Computed values

When Ni$_{2}$Si (space group P4/nmm, no. 129) is calculated with DFT (r2SCAN), the width of the photon-energy range with hyperbolic dispersion is 0.00 eV and the average interband contribution to Im(ε) in the 800–2500 nm range is 41.

When In$_{2}$Mg$_{7}$ (space group P-31m, no. 162) is calculated with DFT (r2SCAN), the width of the photon-energy range with hyperbolic dispersion is 0.00 eV and the average interband contribution to Im(ε) in the 800–2500 nm range is 64.

We ran DFT (r2SCAN) on PdAuIn4 (space group P4/mmm) and found that its width of the photon-energy range with hyperbolic dispersion is 0.00 eV and its average interband contribution to Im(ε) in the 800–2500 nm range is 25.

We ran DFT (r2SCAN) on Ba$_{2}$InPd$_{6}$Si (space group R-3m, no. 166) and found that its width of the photon-energy range with hyperbolic dispersion is 0.00 eV and its average interband contribution to Im(ε) in the 800–2500 nm range is 35.

We ran DFT (r2SCAN) on Sr2PdIn3 (space group Cm) and found that its width of the photon-energy range with hyperbolic dispersion is 0.03 eV and its average interband contribution to Im(ε) in the 800–2500 nm range is 37.

We ran DFT (r2SCAN) on Sr5Ag4In (space group P4/mmm) and found that its width of the photon-energy range with hyperbolic dispersion is 0.00 eV and its average interband contribution to Im(ε) in the 800–2500 nm range is 17.

When Ag$_{3}$YZn$_{2}$ (space group P6$_{3}$/mmc, no. 194) is calculated with DFT (r2SCAN), the width of the photon-energy range with hyperbolic dispersion is 0.00 eV and the average interband contribution to Im(ε) in the 800–2500 nm range is 41.

We ran DFT (r2SCAN) on Au$_{4}$LaPd$_{2}$ (space group I4/mmm, no. 139) and found that its width of the photon-energy range with hyperbolic dispersion is 0.00 eV and its average interband contribution to Im(ε) in the 800–2500 nm range is 36.

When Mg5Pd (space group Pmma) is calculated with DFT (r2SCAN), the width of the photon-energy range with hyperbolic dispersion is 0.00 eV and the average interband contribution to Im(ε) in the 800–2500 nm range is 46.

When Mn2Ni9Ga (space group P4/mmm) is calculated with DFT (r2SCAN), the width of the photon-energy range with hyperbolic dispersion is 0.00 eV and the average interband contribution to Im(ε) in the 800–2500 nm range is 35.

When Au$_{2}$Mg$_{2}$Sb (space group P4/mbm, no. 127) is calculated with DFT (r2SCAN), the width of the photon-energy range with hyperbolic dispersion is 0.00 eV and the average interband contribution to Im(ε) in the 800–2500 nm range is 42.

When Pd$_{6}$Y$_{5}$ (space group Cmmm, no. 65) is calculated with DFT (r2SCAN), the width of the photon-energy range with hyperbolic dispersion is 0.00 eV and the average interband contribution to Im(ε) in the 800–2500 nm range is 29.